DD-PBE0 on HSE06 geometries gives a complex of interstitial copper and carbon replacing oxygen in α-quartz silicon(IV) oxide (P3221) (charge 0, spin 1/2, about C1 symmetry, nucleus: Cu with 1 C at 1.82 Å and 1 O at 1.94 Å, part of the defect, 1.82 Å from the atom with the most spin) (remark: transition-metal guests' couplings missed their lab check; the orbital term is left out, and may be large) a dipolar ⁶³Cu hyperfine coupling A_dip (A∥ = A_iso + 2A_dip) of -44.6 MHz.